1. SiPN3 (space group Pna2_1, #33): derived from first-order quasi-harmonic phonons in HSE06 (with r²SCAN's k-mesh correction) HSE06-calculated strength of the thermoelastic relaxation at 300 K 0.16 parts per thousand
2. calcite-type ScBO3 (space group R-3c): derived from first-order quasi-harmonic phonons in HSE06 (with r²SCAN's k-mesh correction) HSE06-calculated strength of the thermoelastic relaxation at 300 K 4.50 parts per thousand
3. thortveitite (Sc2Si2O7) (space group C2/m): derived from first-order quasi-harmonic phonons in HSE06 (with r²SCAN's k-mesh correction) HSE06-calculated strength of the thermoelastic relaxation at 300 K 1.50 parts per thousand
4. ZnP2N4 (space group R-3): derived from first-order quasi-harmonic phonons in HSE06 (with r²SCAN's k-mesh correction) HSE06-calculated strength of the thermoelastic relaxation at 300 K 1.39 parts per thousand